Calculated properties

GeO, sheet by TPSS → ionization potential 5.71 eV